DFT results

| crystal | space group | case | theory | remark | result |
|---|---|---|---|---|---|
| HfSc2Ba3O9(11-20) surface | P-3m1, #164 | a half layer of O termination above Ba3Sc2HfO3 | r²SCAN | - | surface energy 0.74 J/m² |
| BeZn3O4 | Pmn2_1, #31 | Li substitutional on Zn (Li_Zn), Wyckoff 2a (0, 0.15, 0), at the chemical potential limit that most favors the defect | r2SCAN with HSE06 band edges | further charges may be stable | formation energy with Fermi level at valence band top (charge +1) 2.10 eV; formation energy with Fermi level at valence band top (charge 0) 1.45 eV; formation energy with Fermi level at valence band top (charge -1) 2.12 eV |
| hexagonal lithium peroxide | - | C substitutional on O (C_O) | r2SCAN with HSE06 band edges | further charges may be stable | transition level above valence band (+1/0) 1.12 eV; transition level below conduction band (+1/0) 3.31 eV; transition level above valence band (0/-2) 1.15 eV; transition level below conduction band (0/-2) 3.29 eV |
| sodium stannate(001) surface | C2/c, #15 | a half layer of Na termination above 3 O, from the bulk band edges | HSE | - | ionization energy 3.56 eV |
| BaAl4O7 | C2/c | (001) surface, ending in O over O and Al2O, from the bulk band edges | HSE | - | ionization energy 6.83 eV |
| AlN | - | Pt migration by the interstitial mechanism, wurtzite, charge 0 | RPA+ on HSE06's orbitals | r2SCAN's value in the smaller cell, where this and the later corrections are taken, differs from the larger cell's by 0.23 eV; this method missed its lab check | migration barrier (within the (0 0 1) plane) 1.38 eV |
| LiRbF2(010) surface | C2/c, #15 | 2 Li termination above F, from the bulk band edges | HSE | - | ionization energy 8.22 eV |
| beta′-CdAg | - | neutral vacancy on the Ag sublattice (V_Ag), at the Ag-rich extreme | r²SCAN | - | unrelaxed formation energy 0.54 eV; change of net moment 0.0 μB |